Simulation summary

SOGGA gives Hf substituting for La in Rb3LaCl6 in R-3 (1 in 4) a total spin magnetic moment of the cell of 1.003 μB and a largest atomic spin magnetic moment of 0.625 μB.

optB88-vdW predicts that V$_\text{Sb}^{×}$ (8-fold site) in zirconium platinum antimonide (Zr$_3$Pt$_4$Sb$_4$) in I$\bar{4}$2m (33-atom cell) (remark: doubtful) has a total spin magnetic moment of the cell of 0.346 μB and a largest atomic spin magnetic moment of 0.034 μB.

PBEsol gives C$_\text{i}^{×}$ in CeC$_3$O$_6$H$_3$ in R3m (26-atom cell) (remark: doubtful) a total spin magnetic moment of the cell of 0.000 μB and a spin polarization near the Fermi level of 56.49 %.

r2SCAN gives Cd$_\text{Cu}$ (site 2 of 2) in rubidium copper titanium telluride (Rb$_2$Cu$_2$TiTe$_4$) in C222 (1 in 8) a total spin magnetic moment of the cell of 1 μB and a largest atomic spin magnetic moment of 0.503 μB.